| Compound | Space group | System | Method | Remark | Result |
|---|---|---|---|---|---|
| PbNbTiHf | P4mm | - | N12 | without LO-TO splitting | maximum zone-center phonon frequency (no LO-TO splitting) 254 cm^-1 |
| WNbSe5 | P2_1/m | +1.6% biaxial strain in the (100) plane | r2SCAN+rVV10 | - | a-axis length 9.364 Å; unit cell dimension b 3.501 Å; length of lattice vector c 10.41 Å; ρ_calc 7.124 g/cm³; nearest-neighbor distance averaged over all atoms 2.513 Å; distance from tungsten to the closest atom in its first coordination shell 2.511 Å |